DFT results

Formula & Symmetry & Functional & Result \\
\hline
tetragonal TaMnCu$_6$S$_8$ & #115 & r2SCAN & magnitude of the spin contribution to the manganese magnetic moment in the presence of SOC 2.27 μ_B \\
monoclinic ULiCsCl$_5$ & #15 & r2SCAN+U & volume 34.5 Å³/atom \\
monoclinic ordered Zr$_2$Te$_{2.5}$Se$_{0.5}$ & #12 & r2SCAN+rVV10 & maximum ρλ over the transport axes 174 ×10⁻¹⁶ Ω m² \\
β-Mo$_3$Fe$_2$O$_{12}$ & - & r2SCAN+U & separation of the two highest valence bands in the VBM spin channel 0.00 eV \\
CuAuZn2 & Pmmn & r2SCAN & n(Cu 3d) per atom summed over filled states 9.8; occupied Cu 3d band center relative to the Fermi level -3.12 eV; n(Au 5d) per atom summed over filled states 9.8; occupied Au 5d band center relative to the Fermi level -5.47 eV; n(Zn 3d) per atom summed over filled states 10; occupied Zn 3d band center relative to the Fermi level -7.87 eV \\
tetragonal Ir$_4$Mg$_8$Sr & #139 & r2SCAN & magnitude of the spin contribution to the iridium magnetic moment in the presence of SOC 0.10 μ_B \\
trigonal Sn$_2$Bi$_2$Te$_2$S$_3$ & #164 & r2SCAN+rVV10 & ΔE$_f$ -0.38 eV atom⁻¹ \\
Ti6Co2Rh & Immm & r2SCAN & magnetization 0.027 T; spin polarization at the Fermi level 3 % \\
monoclinic In$_2$Te$_5$ & #12 & r2SCAN+rVV10 shifted to the HSE06 gap & refractive index at 589 nm at 60° to the c axis 3.71; index of refraction at 589 nm along a principal axis tilted 25° from a 5.04; RI at 589 nm (along b) 6.28 \\
orthorhombic WCaON$_2$ & #26 & r2SCAN shifted to the HSE06 gap & n$_a$(589 nm) 3.27; RI at 589 nm (along b) 2.67; refractive index at 589 nm for light polarized along c 2.72 \\
AgAu4ZnAl2 & R-3m & r2SCAN & second-order elastic constant C$_{11}$ 186 GPa; second-order elastic constant C$_{12}$ 121 GPa; second-order elastic constant C$_{13}$ 103 GPa; second-order elastic constant C$_{33}$ 186 GPa; second-order elastic constant C$_{44}$ 18.2 GPa; second-order elastic constant C$_{14}$ -19.3 GPa \\
Ca3Mg3In2Ga & P-62m & r2SCAN & real part of the relative permittivity at 633 nm -10; absorptive part ε$_2$ of the complex permittivity for 633 nm light 18 \\
α-VAgO$_3$ & - & r2SCAN & m*$_{DOS}$ (electrons) 4.3 m0; 300 K effective density of conduction-band states N$_C$ 2.3e+20 cm^-3; E$_{CB2}$ − E$_{CB1}$ 0.03 eV; m$_h$* 2.2 m0; hole DOS mass m$_{dh}$ 2.3 m0; effective density of states in the valence band at room temperature 8.8e+19 cm^-3 \\
hexagonal Zn$_2$AgMg$_3$Y$_3$ & #189 & r2SCAN & average Bader volume of Y 18.9 Å3; average Bader volume of Mg 9.5 Å3; average Bader volume of Ag 44.5 Å3; average Bader volume of Zn 38.4 Å3 \\
hexagonal HfBr$_3$ & #193 & r2SCAN+rVV10 & ΔE$_f$ -1.48 eV atom⁻¹ \\
monoclinic Ag$_2$Rb$_2$SiS$_4$ & #15 & r2SCAN+rVV10 & ΔE$_f$ -0.92 eV atom⁻¹ \\
cubic Be$_{13}$Zr & #226 & r2SCAN & average Bader volume of Zr 14.6 Å3; average Bader volume of Be 8.5 Å3 \\
monoclinic LaBaBr$_5$ & #15 & r2SCAN+rVV10 & V$_{zz}$(Ba) 4.43 ×10²¹ V/m²; η$_Q$(Ba) 0.04; absolute value of eQV_zz/h at the barium nucleus 25.3 MHz; highest nuclear quadrupole resonance frequency of barium 12.6 MHz; V$_{zz}$(La) 7.05 ×10²¹ V/m²; η$_Q$(La) 0.48 \\
triclinic Ti$_5$MgS$_{10}$ & #2 & r2SCAN & n(Ti 3d) per atom summed over filled states 2.7; occupied Ti 3d band center relative to the Fermi level -3.60 eV; n(S 3p) per atom summed over filled states 4.7; occupied S 3p band center relative to the Fermi level -3.70 eV \\
orthorhombic Al$_3$Zn$_3$Sc$_2$ & #38 & r2SCAN & theoretical bandgap 0.00 eV \\
monoclinic YLa$_2$Na$_3$S$_6$ & #12 & r2SCAN shifted to the HSE06 gap & refractive index n (λ → ∞) 2.20; high-frequency dielectric constant ε$_∞$ 4.86; RI at 589 nm 2.31; long-wavelength Δn 0.116; Δn(589 nm) 0.139; Abbe's number 15 \\
trigonal Sn$_7$CuZr$_{10}$ & #162 & r2SCAN & Fermi-level density of states 0.56 per eV per atom \\
CaMg3Ag2 & P63/mmc & r2SCAN & plasma frequency 5.84 eV; rms Fermi velocity ⟨v_F²⟩^(1/2) 8.69 ×10⁵ m/s; ρλ 13.0 ×10⁻¹⁶ Ω m²; smallest principal plasma frequency 5.47 eV; Drude plasma energy (maximum over directions) 6.02 eV; resistivity × MFP along the best axis 12.2 ×10⁻¹⁶ Ω m² \\
Au6InSb & P4/mmm & r2SCAN & V$_{zz}$(In) -1.40 ×10²¹ V/m²; η$_Q$(In) 0.00; absolute value of eQV_zz/h at the indium nucleus 26.2 MHz; highest nuclear quadrupole resonance frequency of indium 4.36 MHz; V$_{zz}$(Sb) 4.54 ×10²¹ V/m²; η$_Q$(Sb) 0.00 \\